DFT results

| compound | symmetry | system | functional | remark | substitution energy [eV] |
|---|---|---|---|---|---|
| zinc-blende aluminium antimonide | - | Na_Al, 1 of 16 replaced | MACE-MPA-0 (machine-learned potential) | - | 0.7 |
| In3Se4 | R-3m | Ni substituting for In (3-fold site), 1 in 12 | r2SCAN meta-GGA | doubtful: it includes the strain energy of another functional's geometry | 1.1 |
| trigonal Na₂CdSTe | P3m1, No. 156 | Hg_Cd, 1 of 9 replaced | PET-OMAD-S (machine-learned potential) | - | 0.6 |
| rhombohedral Zr₂Ge₃SiN₈ | R3m, No. 160 | Sb_Si, 1 of 4 replaced | optB86b-vdW | doubtful: it includes the strain energy of another functional's geometry | 3.4 |